Calculated properties

We ran DFT-r2SCAN on D019 MoCo3 (P63/mmc) and found that its cell length a is 5.048 angstrom and its lattice parameter c is 4.114 angstrom. When it is measured, a = 5.13, c = 4.119 Å (κ, MgCd3 type).
We ran DFT-r2SCAN on Ga6PAs5 (No. 5) and found that its cell length a is 12.59 angstrom, its b-axis length is 5.625 angstrom and its lattice parameter c is 7.968 angstrom.
When ordered AlP0.5Sb0.5 (No. 160) is calculated with DFT-r2SCAN, the cell length a is 4.117 angstrom and the lattice parameter c is 40.50 angstrom.
We ran DFT-r2SCAN on Fe3CrSb4 (No. 164) and found that its cell length a is 4.118 angstrom and its lattice parameter c is 10.71 angstrom.
When ZnPdIr2Sc4 (No. 166) is calculated with DFT-r2SCAN, the cell length a is 4.600 angstrom and the lattice parameter c is 22.58 angstrom.
We ran r2SCAN+D3(BJ) on an iodine atom occupying a sulfur lattice site (3-fold site) in Bi3S4 (No. 166) (on 1 of 16 sublattice sites) and found that its cell length a is 4.245 angstrom, its lattice parameter c is 36.44 angstrom, its mean dopant–neighbour distance over the 3 closest atoms is 3.183 angstrom and its relative change in volume per atom is 3.503 %.
When Ni4Pt2Fe3Mn3 (No. 10) is calculated with DFT-PBEsol, the cell length a is 7.578 angstrom, the b-axis length is 2.620 angstrom and the lattice parameter c is 7.678 angstrom.
We ran r2SCAN+D3(BJ) on WNbS3Te (No. 6) and found that its cell length a is 5.789 angstrom, its b-axis length is 3.348 angstrom and its lattice parameter c is 6.611 angstrom.
We ran DFT-r2SCAN on a boron atom occupying a silicon lattice site (site 4 of 8) in GeSi2 (No. 6) (on 1 of 16 sublattice sites) and found that its cell length a is 6.653 angstrom, its b-axis length is 3.847 angstrom, its lattice parameter c is 9.469 angstrom, its mean dopant–neighbour distance over the 4 closest atoms is 2.119 angstrom and its relative change in volume per atom is -3.465 %.
When a bismuth atom occupying a selenium lattice site (site 2 of 3) in ZnCd3SSe3 (No. 156) (on 1 of 12 sublattice sites) is calculated with DFT-r2SCAN, the cell length a is 4.190 angstrom, the lattice parameter c is 14.12 angstrom, the mean dopant–neighbour distance over the 4 closest atoms is 2.808 angstrom and the relative change in volume per atom is 1.478 %.
When a bismuth atom occupying a sulfur lattice site (next to 2 Mo and 1 Nb) in Mo3NbS3Se5 (No. 8) (on 1 of 6 sublattice sites) is calculated with r2SCAN+D3(BJ), the cell length a is 26.81 angstrom, the b-axis length is 3.297 angstrom, the lattice parameter c is 5.658 angstrom, the mean dopant–neighbour distance over the 3 closest atoms is 2.936 angstrom and the relative change in volume per atom is 2.436 %.
When Ni3ZrGe2Si2 (No. 6) is calculated with DFT-PBEsol, the cell length a is 4.844 angstrom, the b-axis length is 3.806 angstrom and the lattice parameter c is 6.086 angstrom.
When trimanganese dinitride (No. 139) is calculated with DFT-PBEsol (remark: not the ground state), the cell length a is 2.794 angstrom and the lattice parameter c is 11.86 angstrom. In experiments on it, a = 2.974, c = 12.126 Å (tetragonal).
We ran DFT-PBEsol on Pb2Ti6O (No. 164) and found that its cell length a is 5.938 angstrom and its lattice parameter c is 4.756 angstrom.
When Pd5Ni (C2/m) is calculated with DFT-r2SCAN, the cell length a is 4.744 angstrom, the b-axis length is 8.216 angstrom, the lattice parameter c is 4.710 angstrom, the mass density is 11.33 g/cm^3, the average nearest-neighbor distance ⟨dNN⟩ is 2.707 angstrom and the average distance between Ni and its 12 nearest neighbours is 2.728 angstrom.
We ran DFT-r2SCAN on a cadmium atom occupying a magnesium lattice site (site 3 of 3) in GaIn6Mg5 (No. 71) (6.67% Cd doping) and found that its cell length a is 4.499 angstrom, its b-axis length is 8.935 angstrom, its lattice parameter c is 13.51 angstrom, its mean dopant–neighbour distance over the 12 closest atoms is 3.189 angstrom and its relative change in volume per atom is 0.173 %.
We ran DFT-r2SCAN on Ni5AuSe8 (No. 216) and found that its cell length a is 10.13 angstrom.
When GaCoRhMn (No. 216) is calculated with DFT-PBEsol, the cell length a is 5.821 angstrom.
When a cadmium atom occupying a gold lattice site (site 1 of 2) in InAu4Sb (No. 13) (on 1 of 16 sublattice sites) is calculated with DFT-PBEsol, the cell length a is 7.102 angstrom, the b-axis length is 6.525 angstrom, the lattice parameter c is 5.565 angstrom, the mean dopant–neighbour distance over the 9 closest atoms is 2.956 angstrom and the relative change in volume per atom is 0.779 %.
When Ni2AuCuN (P4/mmm) is calculated with DFT-r2SCAN, the cell length a is 3.778 angstrom, the lattice parameter c is 3.938 angstrom, the mass density is 11.58 g/cm^3, the average nearest-neighbor distance ⟨dNN⟩ is 2.062 angstrom and the average distance between Ni and its 2 nearest neighbours is 1.889 angstrom.
When In2CuLiSe4 (No. 121) is calculated with DFT-r2SCAN, the cell length a is 5.873 angstrom and the lattice parameter c is 11.73 angstrom.
When Zn4SSe2Te (No. 38) is calculated with DFT-HSE06, the cell length a is 4.065 angstrom, the b-axis length is 8.134 angstrom and the lattice parameter c is 11.49 angstrom.
We ran DFT-r2SCAN on Pt2Sc2Mg (No. 127) and found that its cell length a is 7.467 angstrom and its lattice parameter c is 3.426 angstrom.
When Sn3ZnAu3 (No. 148) is calculated with DFT-r2SCAN, the cell length a is 7.953 angstrom, the lattice parameter c is 17.57 angstrom, the mass density is 10.48 g/cm^3, the average nearest-neighbor distance ⟨dNN⟩ is 2.732 angstrom and the shortest interatomic distance is 2.715 angstrom.